Calculated properties

Crystal; System; Theory; Remark; Result
amorphous indium-zinc oxide (1:1 In:Zn); "Zn atom (bonded to 4 O; 3.80 Å from the defect) at an O vacancy holding one H (charge +1; as H on metal; the missing O was bonded to 4 In; nearest metals In at 2.1 Å, In at 2.2 Å, In at 2.8 Å, Zn at 3.2 Å and In at 3.2 Å)"; HSE06 on r²SCAN geometries; "such values missed their lab check; a learned potential made the glass; includes a lasting rearrangement of the glass; the sign means little, as η is near 1"; QCC C_Q for Zn-67 15.6 MHz
amorphous In-Ga-Zn oxide (In:Ga:Zn = 1:3:6); "Zn atom (bonded to 4 O; 3.05 Å from the defect) at interstitial H (charge -1; as a hydroxyl; nearest metals Zn at 2.5 Å, Zn at 2.5 Å, Zn at 2.6 Å, Zn at 2.8 Å and Zn at 3.0 Å)"; r²SCAN; "such values missed their lab check; a learned potential made the glass; it may ionize in a larger cell; metals trap two of the electrons, and in HSE06 such forms are almost never as stable as charge +1"; "QCC C_Q for Zn-67 -22.7 MHz; asymmetry parameter of the nuclear quadrupole interaction 0.78"
amorphous In-Ga-Zn-O (In:Ga:Zn = 5:1:6); Zn atom (bonded to 4 O at 1.95 to 2.00 Å) (the lower in coupling of 2 such), quenched sample no. 1, free of defects; HSE06 on r²SCAN geometries; "such values missed their lab check; a learned potential made the glass"; QCC C_Q for Zn-67 -8.0 MHz
amorphous In-Ga-Zn-O (In:Ga:Zn = 1:1:2); Zn atom (bonded to 4 O at 1.89 to 2.04 Å), quenched sample no. 6, free of defects; r²SCAN; "such values missed their lab check; a learned potential made the glass"; "QCC C_Q for Zn-67 21.9 MHz; asymmetry parameter of the nuclear quadrupole interaction 0.81"
a-InGaZnO4 (low density, 5.53 g/cc); "Zn atom (bonded to 3 O; to 4 O without the defect; 1.82 Å from the defect) at an O vacancy (charge 0; the missing O was bonded to 2 Ga and 2 Zn; nearest metals Ga at 1.2 Å, Zn at 1.8 Å, Zn at 1.9 Å, Ga at 2.6 Å and Ga at 2.9 Å)"; LAK on r²SCAN geometries; "such values missed their lab check; a learned potential made the glass"; QCC C_Q for Zn-67 15.4 MHz
amorphous Ga-Zn oxide (Ga:Zn = 1:2); "Zn atom (bonded to 4 O; 3.55 Å from the defect) at an O vacancy (charge 0; the missing O was bonded to 1 Ga and 2 Zn; nearest metals Ga at 1.5 Å, Zn at 1.6 Å, Zn at 2.0 Å, Ga at 3.1 Å and Zn at 3.6 Å)"; r²SCAN; "such values missed their lab check; a learned potential made the glass"; "QCC C_Q for Zn-67 -13.7 MHz; asymmetry parameter of the nuclear quadrupole interaction 0.61"
amorphous In-Ga-Zn-O (In:Ga:Zn = 1:1:4); "Zn atom (bonded to 4 O; 2.43 Å from the defect) at interstitial H (charge -1; as H on metal; nearest metals Zn at 1.7 Å, Zn at 1.8 Å, Zn at 2.4 Å, Zn at 2.6 Å and Zn at 2.6 Å)"; r²SCAN; "such values missed their lab check; a learned potential made the glass; usually not the lowest form at this charge; the sign means little, as η is near 1"; "QCC C_Q for Zn-67 15.5 MHz; asymmetry parameter of the nuclear quadrupole interaction 0.96"
amorphous In-Zn oxide (In:Zn = 1:3); "Zn atom (bonded to 4 O; 2.60 Å from the defect) at interstitial H (charge -1; as a hydroxyl; nearest metals Zn at 2.6 Å, In at 2.7 Å, In at 2.8 Å, Zn at 2.9 Å and Zn at 2.9 Å)"; LAK on r²SCAN geometries; "such values missed their lab check; a learned potential made the glass; it may ionize in a larger cell; metals trap two of the electrons, and in HSE06 such forms are almost never as stable as charge +1"; QCC C_Q for Zn-67 10.2 MHz
amorphous In-Ga-Zn oxide (In:Ga:Zn = 4:2:3); "Zn atom (bonded to 4 O; 3.96 Å from the defect) at an O vacancy holding one H (charge +1; as H on metal; the missing O was bonded to 2 In and 2 Ga; nearest metals Ga at 1.8 Å, Ga at 2.1 Å, In at 2.5 Å, In at 2.5 Å and Zn at 3.2 Å)"; LAK on r²SCAN geometries; "such values missed their lab check; a learned potential made the glass"; QCC C_Q for Zn-67 21.4 MHz
amorphous In-Ga-Zn-O (In:Ga:Zn = 1:2:1); "Zn atom (bonded to 4 O; 3.78 Å from the defect) at an O vacancy holding two H (charge 0; as two H on metals; the missing O was bonded to 1 In, 2 Ga and 1 Zn; nearest metals Zn at 1.9 Å, Ga at 2.0 Å, In at 2.2 Å, Ga at 3.0 Å and Ga at 3.2 Å)"; LAK on r²SCAN geometries; "such values missed their lab check; a learned potential made the glass; includes a lasting rearrangement of the glass"; QCC C_Q for Zn-67 -11.3 MHz
amorphous gallium-zinc oxide (1:1 Ga:Zn); "Zn atom (neighbours O at 1.94, 1.95 and 2.03 Å; H at 1.61 Å; nearest metal Ga at 3.05 Å; 1.61 Å from the defect) at an O vacancy holding one H (charge +1; as H on metal; the missing O was bonded to 2 Ga and 1 Zn; nearest metals Zn at 1.9 Å, Ga at 2.1 Å, Ga at 2.2 Å, Ga at 3.2 Å and Zn at 3.2 Å)"; HSE06 on r²SCAN geometries; "such values missed their lab check; a learned potential made the glass"; "QCC C_Q for Zn-67 -18.3 MHz; asymmetry parameter of the nuclear quadrupole interaction 0.81"
amorphous indium-zinc oxide (1:5 In:Zn); Zn atom (bonded to 4 O at 1.95 to 2.06 Å), quenched sample no. 2, free of defects; HSE06 on r²SCAN geometries; "such values missed their lab check; a learned potential made the glass"; QCC C_Q for Zn-67 9.3 MHz
amorphous In-Ga-Zn-O (In:Ga:Zn = 2:1:2); "Zn atom (bonded to 6 O; 3.99 Å from the defect) at interstitial H (charge -1; as H on metal; nearest metals In at 1.8 Å, Zn at 1.8 Å, In at 3.0 Å, Zn at 3.1 Å and Zn at 3.2 Å)"; r²SCAN; "such values missed their lab check; a learned potential made the glass; usually not the lowest form at this charge"; "QCC C_Q for Zn-67 -30.9 MHz; asymmetry parameter of the nuclear quadrupole interaction 0.77"
amorphous gallium-zinc oxide (1:5 Ga:Zn); Zn atom (bonded to 4 O at 1.89 to 2.06 Å), quenched sample no. 1, free of defects; r²SCAN; "such values missed their lab check; a learned potential made the glass"; "QCC C_Q for Zn-67 -27.1 MHz; asymmetry parameter of the nuclear quadrupole interaction 0.50"
amorphous In-Ga-Zn-O (In:Ga:Zn = 2:1:1); "Zn atom (bonded to 5 O; 3.70 Å from the defect) at an O vacancy holding one H (charge -1; as H on metal; the missing O was bonded to 2 In and 1 Ga; nearest metals Ga at 1.5 Å, In at 1.7 Å, In at 2.3 Å, Ga at 3.8 Å and In at 3.9 Å)"; LAK on r²SCAN geometries; "such values missed their lab check; a learned potential made the glass; metals trap two of the electrons, and in HSE06 such forms are almost never as stable as charge +1"; QCC C_Q for Zn-67 -10.8 MHz
amorphous In-Ga-Zn-O (In:Ga:Zn = 3:1:2); Zn atom (bonded to 4 O at 1.89 to 2.02 Å), quenched sample no. 1, free of defects; LAK on r²SCAN geometries; "such values missed their lab check; a learned potential made the glass"; QCC C_Q for Zn-67 18.3 MHz
amorphous In-Ga-Zn oxide (In:Ga:Zn = 1:3:2); "Zn atom (bonded to 6 O; to 4 O without the defect; 3.94 Å from the defect) at an O vacancy (charge 0; the missing O was bonded to 1 In and 2 Ga; nearest metals Ga at 1.5 Å, Ga at 1.6 Å, In at 2.7 Å, Zn at 3.3 Å and In at 3.5 Å)"; HSE06 on r²SCAN geometries; "such values missed their lab check; a learned potential made the glass"; QCC C_Q for Zn-67 -21.0 MHz
amorphous In-Ga-Zn-O (In:Ga:Zn = 3:1:1); "Zn atom (neighbours O at 1.93, 2.08, 2.12 and 2.12 Å; H at 1.78 Å; nearest metal In at 3.08 Å; 1.78 Å from the defect) at an O vacancy holding two H (charge 0; as two H on metals; the missing O was bonded to 2 In and 2 Zn; nearest metals Zn at 1.9 Å, In at 2.2 Å, Zn at 2.5 Å, In at 2.5 Å and Zn at 3.0 Å)"; r²SCAN; "such values missed their lab check; a learned potential made the glass; the sign means little, as η is near 1"; "QCC C_Q for Zn-67 21.0 MHz; asymmetry parameter of the nuclear quadrupole interaction 1"
amorphous In-Ga-Zn-O (In:Ga:Zn = 2:1:3); "Zn atom (bonded to 5 O; 2.99 Å from the defect) at interstitial H (charge -1; as H on metal; nearest metals Zn at 1.6 Å, Zn at 1.9 Å, Zn at 2.1 Å, Zn at 2.3 Å and Zn at 3.0 Å)"; LAK on r²SCAN geometries; "such values missed their lab check; a learned potential made the glass; usually not the lowest form at this charge"; QCC C_Q for Zn-67 -17.6 MHz
amorphous gallium-zinc oxide (2:1 Ga:Zn); "Zn atom (bonded to 4 O; 2.40 Å from the defect) at interstitial H (charge -1; as H on metal; nearest metals Zn at 1.6 Å, Zn at 1.7 Å, Zn at 2.4 Å, Zn at 2.8 Å and Ga at 3.5 Å)"; r²SCAN; "such values missed their lab check; a learned potential made the glass; usually not the lowest form at this charge; includes a lasting rearrangement of the glass"; "QCC C_Q for Zn-67 20.6 MHz; asymmetry parameter of the nuclear quadrupole interaction 0.53"
amorphous In-Zn oxide (In:Zn = 1:2); Zn atom (bonded to 4 O at 1.91 to 2.14 Å), defect-free, quenched sample 2; LAK on r²SCAN geometries; "such values missed their lab check; a learned potential made the glass"; QCC C_Q for Zn-67 27.1 MHz
amorphous In-Ga-Zn oxide (In:Ga:Zn = 10:1:1); Zn atom (bonded to 4 O at 1.89 to 2.04 Å), defect-free, quenched sample 4; LAK on r²SCAN geometries; "such values missed their lab check; a learned potential made the glass"; QCC C_Q for Zn-67 -19.1 MHz
amorphous In-Ga-Zn-O (In:Ga:Zn = 5:1:3); "Zn atom (bonded to 4 O; 3.51 Å from the defect) at an O vacancy holding one H (charge -1; as H on metal; the missing O was bonded to 2 In, 1 Ga and 1 Zn; nearest metals In at 1.8 Å, In at 1.9 Å, In at 2.7 Å, In at 3.3 Å and Ga at 3.6 Å)"; HSE06 on r²SCAN geometries; "such values missed their lab check; a learned potential made the glass; it may ionize in a larger cell; metals trap two of the electrons, and in HSE06 such forms are almost never as stable as charge +1"; QCC C_Q for Zn-67 11.8 MHz